We ran PBEsol ΔSCF on r2SCAN geometries on an O atom (bonded to 3 Hf at 2.07 to 2.18 Å; 4.1 Å into the amorphous HfO2 from the electrode's outer plane) in a stack of HfO₂ (amorphous) contacted on both sides by TiN(001) (remark: atoms' shifts narrowly missed their lab check; one small model of the interface; the stack has a lower, rebuilt form; the shift's zero is unsure by a few tenths of an eV) and found that its O 1s XPS chemical shift referenced to the average binding energy of amorphous HfO₂ sites 3 to 5.5 Å from the metal is -0.20 eV, its initial-state part of the O 1s XPS chemical shift, measured from the mean peak position 3–5.5 Å away from the metal in the amorphous HfO₂ is -0.24 eV and its final-state screening component of the O 1s XPS shift relative to the mean line 3–5.5 Å into the amorphous HfO₂ from the metal is 0.04 eV.